{"formula": "Ag₄Zn", "sg": "Pnma, no. 62", "xc": "r2SCAN", "crystal density [g/cm³]": 9.93, "signed distance to the hull of all other phases (positive above) [meV per atom]": 15, "cohesive energy Ec [eV atom⁻¹]": 2.60, "DOS at the Fermi level [per eV per atom]": 0.25}